DFT results

According to PBEsol, MnP-type rhodium germanide (applied [010]–[001] shear of +1.5%) has a density of states within about 0.2 eV of the Fermi level of 0.451 states/eV per atom, an energy relative to the unstrained cell of 0.861 meV/atom and a shear stress of 1.235 GPa.
According to r2SCAN, rhombohedral PtNi3S6 (space group R-3, No. 148) (12% unlike-species pairs, R-3 ordering) has a volume of 15.5 Å³ per atom.
At the HSE06 level, orthorhombic LaRuMnSi2 (space group F222, No. 22) (remark: doubtful: it includes the strain energy of another functional's geometry) shows a formation energy of -0.75 eV per atom.
At the LDA level, rhombohedral cadmium hafnate (CdHfO3) (space group R3, No. 146) (88% unlike-species pairs, R3 ordering) (remark: doubtful: it includes the strain energy of another functional's geometry) shows an energy relative to the R-3 order of 19.75 meV/atom.